DFT results

gaseous RuBrF4
functional: ωB97M-V//ωB97X-D3(BJ)
ground-state spin multiplicity: 4

gaseous CoCp(py)⁻, anion of: (cyclopentadienyl)(pyridine)cobalt
functional: ωB97M-V//ωB97X-D3(BJ)
remark: spin-contaminated
ground-state spin multiplicity: 2

gaseous V(NCO)4⁺, cation of: tetrakis(isocyanato)vanadium
functional: ωB97M-V//ωB97X-D3(BJ)
ground-state spin multiplicity: 1

gaseous IrOCl(CO)2
functional: ωB97M-V//ωB97X-D3(BJ)
remark: a ground state's spin is unsure
ground-state spin multiplicity: 3